{"compound": "TaSr6S8", "space_group": "Fm-3m", "method": "SevenNet-0 (machine-learned potential)", "lowest optical phonon at the zone centre (negative if imaginary) [cm⁻¹]": 53.67}
{"compound": "La2AgSi", "space_group": "Fm-3m", "method": "PBEsol", "bulk modulus [GPa]": 64}
{"compound": "Co2Ag3Al3", "space_group": "P4/mmm", "method": "PBEsol+DMFT", "largest lasting moment of a d shell in the paramagnet [μB]": 0.383, "largest instantaneous moment of a d shell [μB]": 1.381, "mass enhancement of the quasiparticles": 1.685}
{"compound": "Ga3Al3Rh4Ir2", "space_group": "Pmmm", "system": "under uniaxial strain of +2.4% in the [100] direction", "method": "r2SCAN", "longest distance from Al to its first shell of neighbours [Å]": 2.606, "mean transverse strain [%]": -0.935}
{"compound": "ZnCaAs", "space_group": "C2/m", "method": "PBEsol+D3", "bulk modulus [GPa]": 64}
{"compound": "ZnFeMnW", "space_group": "F-43m", "method": "MACE-MPA-0 (machine-learned potential)", "lowest optical phonon at the zone centre (negative if imaginary) [cm⁻¹]": 150.1}
{"compound": "ordered Mg0.75Hg0.25S", "space_group": "Pmm2", "method": "PBEsol", "computed band gap [eV]": 1.78}
{"compound": "Pb2Ir3Sc2", "space_group": "R3m", "system": "fixed Sc2Ir3Sn2 cell", "method": "PBEsol", "density of states within about 0.2 eV of the Fermi level [states/eV per atom]": 0.345}